Calculated properties

| Formula | Symmetry | Case | Method | Volume [Å³ per atom] |
|---|---|---|---|---|
| Ba2SrTi3O9 | Cmmm, #65 | under an applied pressure of 4 GPa | rigid-ion Morse (force field) | 12.3 |
| Ti2CuAl3 | Cm, #8 | - | PBE | 15.4 |